Calculated properties

Within r2SCAN, of the electrons alone, at long wavelengths, orthorhombic PdP4S5 in Pbca is found to have a refractive index of 2.538 and a birefringence of 0.144.